[DFT-r2SCAN] Cu4S3Br(120) [Pmn21]: E_vac − E_F = 5.9 eV
[DFT-r2SCAN] Sc2Au2Sn [P4/mbm], (201) surface: E_vac − E_F = 3.7 eV
[DFT-r2SCAN] L12 MnZn3 [Pm-3m], (110) surface: E_vac − E_F = 4.3 eV
[DFT-r2SCAN] GaNi2As(010) [P21/c], without spin polarization: E_vac − E_F = 4.7 eV
[DFT-r2SCAN] Hf3Se [Cmcm], (130) surface: E_vac − E_F = 3.9 eV
[DFT-r2SCAN] Ir7Dy3B2(01-12) [R-3m]: E_vac − E_F = 4.4 eV
[DFT-r2SCAN] Co3Fe2Mn(103) [P4/mmm]: E_vac − E_F = 4.7 eV
[DFT-r2SCAN] Ni3Ca5(112) [I4/mcm], without spin polarization: E_vac − E_F = 2.7 eV
[DFT-r2SCAN] trinickel boride(301) [Pnma], without spin polarization: E_vac − E_F = 5.0 eV
[DFT-r2SCAN] Hf4NiGa [P4/mcc], (112) surface: E_vac − E_F = 3.8 eV
[DFT-r2SCAN] ThCo2Ni3 [Cmmm], (100) surface: E_vac − E_F = 3.8 eV
[DFT-r2SCAN] TlMg3Y4(01-15) [R-3m]: E_vac − E_F = 3.3 eV
[DFT-r2SCAN] Rh8V(411) [I4/mmm]: E_vac − E_F = 4.8 eV
[DFT-r2SCAN] Al2Au7Li(118) [I4/mmm]: E_vac − E_F = 4.7 eV
[DFT-r2SCAN] Pt7Sc4Si2(101) [Pbam]: E_vac − E_F = 4.1 eV
[DFT-r2SCAN] PbNi6Y12(111) [Im-3]: E_vac − E_F = 3.3 eV